{"compound": "amorphous SiO2 film surface with an areal OH density of 4.1/nm²", "system": "tetrakis(tert-butoxo)hafnium adsorbed on a full inhibitor layer of trimethoxy(propyl)silane (bound by Si(nPr)(OMe)3 + H* → SiC5H13O2* + CH4O; 2.8 per nm²), lateral cell area: 1.45 nm²", "method": "transition-state theory on r²SCAN+rVV10", "remark": "not checked against measurements; one patch of a glass that a learned potential made; the slab has a lower form; with estimated vibrations", "log10 of the rate constant of molecular desorption in s⁻¹ (150 °C)": 11.6}